At the PBEsol (partly with r2SCAN force constants) + T-matrix and Boltzmann transport level, Pt replacing Al in AlN (charge state -3, off-center Pt, phonon-carrier scattering neglected, directionally averaged) (remark: the same calculation in r2SCAN missed its lab check on dopants that give free carriers; the defect's scattering is probably a little low) shows a phonon thermal conductivity at room temperature and a defect density of 1 × 10¹⁷ cm⁻³ of 307 W/m-K, a lattice thermal conductivity at room temperature for a defect concentration of 1 × 10¹⁸ cm⁻³ of 281 W/m-K, a lattice thermal conductivity at room temperature for a defect concentration of 1 × 10¹⁹ cm⁻³ of 196 W/m-K and a lattice thermal conductivity at room temperature for a defect concentration of 1 × 10²⁰ cm⁻³ of 69.5 W/m-K.
At the RPBE level, vanadium replacing Ti in cubic TiC (remark: not checked against measurements) shows a principal value of the isotropic elastic dipole tensor, P (positive = expansive) of -4.3 eV.
According to r2SCAN+rVV10, a free-standing (101) film of 12 cation layers cut from polar orthorhombic (Pca21) Hf0.5Zr0.5O2 (polar axis c, Hf and Zr in alternate planes, with 1 × (F⁻ added on the positive face and O replaced by F on the negative face) per 37 Å² cell) (remark: not checked against measurements) has a d_1,2 (cation layers numbered from the P+ surface) of 1.666 angstrom, a d_2,3 (cation layers numbered from the P+ surface) of 1.827 angstrom, a d_3,4 (cation layers numbered from the P+ surface) of 1.826 angstrom, a d_4,5 (cation layers numbered from the P+ surface) of 1.813 angstrom, a d_5,6 (cation layers numbered from the P+ surface) of 1.809 angstrom and a d_6,7 (cation layers numbered from the P+ surface) of 1.818 angstrom.
According to scalar-relativistic r2SCAN, an isolated pair of neutral Cd and Ta atoms (lowest electronic state found) has a HOMO level at 0.4 Å separation of -4.89 eV, a HOMO level at 0.45 Å separation of -4.22 eV, a HOMO level at 0.5 Å separation of -3.73 eV, a HOMO level at 0.6 Å separation of -4.06 eV, a HOMO level at 0.7 Å separation of -4.22 eV and a HOMO level at 0.8 Å separation of -3.77 eV.
At the ωB97M-V//ωB97X-D3(BJ) level, gaseous CoCp (name: (cyclopentadienyl)cobalt) shows a spin multiplicity of the ground state of 3.
At the B3LYP-D4/C-PCM level, the combined attack of HF and H₃O⁺ on a Si(OSiH₃)(OH)F-OSiH₃ cluster representing SiO₂ with Si–O bond rupture in aqueous medium (explicit solvation by 3 extra waters, 1 molar etchant in preassociated form, associative channel) (remark: this method missed its lab check) shows a ΔG(lower → upper point) at T = 25 °C using the barrier-determining pair from ωB97M-V of 61.4 kJ mol⁻¹.
According to transition-state theory on ωB97M-V//r2SCAN+rVV10, bis(cyclopentadienyl)ruthenium adsorbed on a full inhibitor layer of butylphosphonic acid (bound by BuPO3H2 + OH* → PC4H10O3* + H2O; 3.4 per nm²), less one molecule per cell, on amorphous SiO2 with 4.1 OH per nm² (1.45 nm² cell, gas at 10 Pa) (remark: not checked against measurements; one patch of a glass that a learned potential made; the slab has a lower form; with estimated vibrations) has a base-10 logarithm of the equilibrium fractional coverage of the intact adsorbate at 250 °C, without reactions of -3.1.
At the r²SCAN level, oxygen vacancy in amorphous In–Ga–Zn–O (In:Ga:Zn = 1:3:2) (sample #8, 168 atoms) (remark: a learned potential made the glass; not checked against measurements) shows an E_mean over all locally relaxed O sites − E_min (lowest found), charge state +2 of 1.78 eV and a σ_E over all O sites (q = +2, each only locally relaxed) of 0.78 eV.
At the RPBE//r2SCAN+rVV10 level, the reaction Co(CO)3(NO) → O* + C3CoNO3* on bare Cu(111) (0.88 nm² cell) (remark: not checked against measurements) shows a ΔE, separated reactants → adsorbed products, annealed surface of 0.51 eV.
At the ωB97M(2)//ωB97M-V level, the gas-phase reaction PbEt4 → PbHEt3 + C2H4 (remark: not checked against measurements) shows an enthalpy of activation at 298 K (one step) of 287.0 kJ mol⁻¹.
According to r2SCAN with semicore states, an O atom (bonded to 1 In and 2 Ga at 1.86 to 2.14 Å) in amorphous InGaO_x (In/Ga = 3/1) (defect-free quenched configuration #1) (remark: such values missed their lab check; a learned potential made the glass) has a NQCC C_Q for ¹⁷O of 4.53 MHz.
According to RPBE//rev-vdW-DF2, the reaction N2H4* + F* → NH2NH* + HF* on Ir(111) precovered with 7.8 F per nm² (1.03 nm² cell) (remark: a lower minimum lies just before the saddle) has an activation barrier from reactants adsorbed at infinite separation of 0.55 eV.
According to HSE06-D3(BJ)//r2SCAN+rVV10, the reaction C2H5* → H* + C2H4(g) (β-hydride elimination; the group's β H atom goes to a surface As atom that is bonded to its site) at two bonded surface atoms (Ga-C2H5 and bare As) on GaAs (110) surface, otherwise clean (slab model with a 1.35 nm² lateral cell) (remark: not checked against measurements) has an E_rxn to fully separated products of 1.60 eV, a ΔE(ads. products), pre-desorption reaction energy of 1.04 eV and an energy required to desorb the gaseous product of 0.56 eV.
At the RPBE//rev-vdW-DF2 level, the reaction H2* → 2 H* on Al-terminated θ-CuAl2(001) precovered with 9.6 Cl per nm² (slab area 1.46 × 10⁻¹⁴ cm² per cell) (remark: not checked against measurements; the surface itself rearranges; the layer has a lower arrangement that the search missed; may include a further rebuilding of the surface) shows a ΔE_r (each adsorbed species calculated separately) of -0.14 eV.
At the r2SCAN+rVV10 level, HF adsorbed on GaN(10-10), with one F on each top Ga and one H on each top N (coverage 1.01 per nm², intact) shows a Bader charge on the adsorbate (net, positive for electron loss) of -0.01 e and a vacuum level shift upon adsorption of 0.08 eV.
At the r2SCAN+rVV10 level, one H2 molecule in HfSiO₄ glass (remark: not checked against measurements; a learned potential made the glass) shows a solution energy at the most stable site (relative to the free gas, negative if bound, median of 5 cells) of -0.16 eV and a ZPE-corrected solution energy at the most stable site (relative to the free gas, negative if bound, median of 5 cells) of -0.11 eV.
According to r2SCAN+rVV10, the band of the C-C stretch of CH bonded to two C and Ru (mixed with the skeletal bend at Ru bonded to five C and three Si; the lower in wavenumber of 2 such; one mode per cell) at the reacting site after the step Si-H* + RuCp2 → Si-Ru(C5H5)* + CpH on H-terminated Si(100)-(2×1) (one H per dimer atom) (computational cell 1.2 nm² in area) (remark: the product may have lower forms) has a mean length of the bonds involved in the stretch of 1.430 angstrom, a Cartesian interatomic force constant along the bond of 27.6 eV/Å² and a contribution of the assigned motion to the band of 67 %.
According to r2SCAN with half a core hole, an O atom (neighbours Ga at 1.83 Å (which has 5 O), In at 2.11 Å (5 O), In at 2.20 Å (6 O)) in amorphous InGaZnO₄ generated with a cooling rate of 3 K/ps (melt-quench model no. 1, without defects, 1 eV smearing, energy calibration from the experimental ZnO peak position) (remark: not checked against measurements; a learned potential made the glass) has an O K-edge absorption cross section at the 1st of 2 peaks of 0.90 Mb and an absolute height of the 2nd of 2 peaks in the oxygen K-edge absorption spectrum of 1.36 Mb.
According to r²SCAN, B-doped wurtzite AlN with B on 16.7% of cation sites ((0001)-oriented film at -1% biaxial strain, single Al₄₀B₈N₄₈ special quasirandom structure) (remark: not checked against measurements) has a piezoelectrically stiffened longitudinal sound velocity along the c axis of 11.04 km/s.
According to transition-state theory with Eckart tunneling on ωB97M-V//ωB97X-D3(BJ), the gas-phase ligand exchange Ru(EtCp)(dmpd) + AlH3 → RuH(dmpd) + AlH2(EtCp) (dmpd: 2,4-dimethylpentadienyl) (remark: not checked against measurements; in ωB97M-V at 300 °C it's limited by the products' separation, so only an upper bound; one step's saddle wasn't found in DFT) has a log10 of the ratio of reaction rate to collision rate at 100 °C in the high-pressure limit of -27.7, a log10 of the ratio of reaction rate to collision rate at 200 °C in the high-pressure limit of -21.2, a log10 of the ratio of reaction rate to collision rate at 300 °C in the high-pressure limit of -17.0 and a log10 of the ratio of reaction rate to collision rate at 400 °C in the high-pressure limit of -14.0.
According to PBEsol ΔSCF on r2SCAN+rVV10 geometries, a C atom (bonded to 3 H and C; one of 2 alike) of intact adsorbed HNEt2 on bare CoSi2(111), ending in a Si-Co-Si trilayer (coverage 0.91 per nm²) (remark: not checked against measurements; the hole is probably overscreened in this small cell) has a core-level C 1s binding-energy shift (relative to C bonded to 3 H and C in gaseous HNEt2, after adding the adsorbate-free surface's work function) of -0.06 eV.
According to r2SCAN-D4//ωB97X-D3(BJ), the reaction of Zn(C₂H₅)₂ with HCl to form Zn(C₂H₅)Cl and C₂H₆ in the gas phase (remark: the same calculation in ωB97M-V missed its lab check on activation energies) has a ΔH‡ (298 K, singlet path, vs. separated reactants) of 0.4 kJ mol⁻¹.
At the HSE06 ΔSCF on r2SCAN+rVV10 geometries level, an O atom (bonded to C, and to Si of the surface) of intact adsorbed CO on clean (0001) surface of β-Si₃N₄ (areal coverage of 0.67 per square nanometer) (remark: its lab check passed, but had no case like this; the surface is metastable, as it has a lower form; less sure, as electrons probably drifted into a level that the hole pulls down) shows a BE(O 1s) relative to E_vac of the surface prior to adsorption (single-line experimental calibration) of 538.60 eV.
According to r2SCAN with semicore states, a Ga atom (bonded to 4 O at 1.81 to 1.90 Å) in amorphous InGaZnO_x (In/Ga/Zn molar ratio 1/3/6) (defect-free quenched configuration #4) (remark: such values missed their lab check; a learned potential made the glass) has a NQCC C_Q for Ga-71 of -15.6 MHz.
At the harmonic transition-state theory on optB88-vdW//rev-vdW-DF2 level, MoONCl₂* dissociation to MoONCl* and Cl* on the Mo/N termination of β-Mo₂N(001) (remark: the same calculation in rev-vdW-DF2 missed its lab check on barriers) shows a log10 of the forward rate constant in s⁻¹ at 200 °C of 11.4, a log10 of the forward rate constant in s⁻¹ at 300 °C of 11.6, a log10 of the forward rate constant in s⁻¹ at 400 °C of 11.8 and a 300 °C reverse rate constant per site at unit coverages, log10(k/s⁻¹) of 10.4.
At the DD-RSH-CAM level, Ir replacing Ta in B-Ta₂O₅ (remark: spin-orbit coupling matters here, and is left out; less sure for a partly filled d or f shell) shows a transition level ε(0/1+) measured from the VBM of 2.08 eV, a transition level ε(0/1+) measured down from the CBM of 3.58 eV, a transition level ε(1−/0) measured from the VBM of 2.81 eV, a transition level ε(1−/0) measured down from the CBM of 2.84 eV, a transition level ε(2−/1−) measured from the VBM of 3.20 eV and a transition level ε(2−/1−) measured down from the CBM of 2.45 eV.
At the PBE0-D3(BJ)//ωB97X-D3(BJ) level, the gas-phase dissociative electron attachment e⁻ + Co(allyl)(CO) → Co(allyl)⁻ + CO (remark: not checked against measurements; a ground state's spin is unsure) shows a thermodynamic energy threshold E_thr at 0 K of 1.25 eV.
According to r²SCAN, oxygen-vacancy–hydrogen complex near the interface of an amorphous HfO₂ film on amorphous In₃GaZn₂O₈ (in the amorphous In₃GaZn₂O₈, 1.2 Å away from interface 1) (remark: one site in one model; the defect moves or rebonds away from this site; a lower structure may be missing; the passivant doesn't stay bonded at the defect; a nearby site is lower; a lower state of another sort isn't counted; includes a wider rearrangement of the stack; its depth differs with its charge; not checked against measurements) has a hydrogen binding energy with respect to interstitial H 6.3 Å into amorphous In₃GaZn₂O₈ (positive = bound), Fermi level at the valence-band maximum of amorphous In₃GaZn₂O₈ of -1.74 eV.
At the rev-vdW-DF2 level, Ni(CH3CH(CH3)NCHCHNC(CH3)CH3)(iPr-dad) adsorbed on Ni/Si-terminated NiSi(111) precovered with 13.0 Si per nm² (1.54 nm² cell, iPr-dad: 1,4-diisopropyl-1,4-diazabutadiene) (remark: the surface itself rearranges; the search may have missed a lower arrangement of the layer) shows a smallest bond length between Ni of the adsorbate and Si of the surface of 2.30 angstrom, a smallest bond length between N of the adsorbate and Si of the surface of 1.76 angstrom, a smallest bond length between C of the adsorbate and Si of the surface of 1.98 angstrom, a r_max(C–C), adsorbate-internal bonds of 1.53 angstrom, a r_max(C–N), adsorbate-internal bonds of 1.50 angstrom and a r(Ni–C) within the adsorbate of 2.21 angstrom.
According to r2SCAN ΔSCF on r2SCAN+rVV10 geometries, an N atom (bonded to 2 C and Si; accepting an H bond from O) of intact adsorbed SiMe2(NMe2)2 on OH-terminated m-HfO₂(1̄11) (terminal OH: 2.3 nm⁻², bridging OH: 2.3 nm⁻²) (areal coverage of 0.76 per square nanometer) (remark: not checked against measurements) has a N 1s XPS chemical shift vs. N bonded to 2 C and one Si in gas-phase BDMADMS of 0.16 eV, an initial-state component of the N 1s chemical shift with respect to N with one Si and 2 C neighbours in bis(dimethylamino)dimethylsilane vapour of 1.21 eV and a final-state contribution to the N 1s binding-energy shift relative to N bonded to 2 C and Si in gas-phase SiMe2(NMe2)2 of -1.05 eV.
At the ωB97M(2)//PBE0-D3(BJ) level, the gas-phase reaction Zr(MeCp)2Me(OMe) + NH3 → Zr(MeCp)Me(NH2)(OMe) + MeCpH (remark: not checked against measurements) shows a reaction enthalpy ΔH_r at T = 298 K of 97.5 kJ mol⁻¹.
At the r2SCAN+rVV10//rev-vdW-DF2 level, the reaction CH3N(CH)NH2* → CH3NCH* + NH2* on Ni(111) (remark: the same calculation in rev-vdW-DF2 missed its lab check) shows a barrier height from the adsorbed reactant to the transition state of 0.26 eV.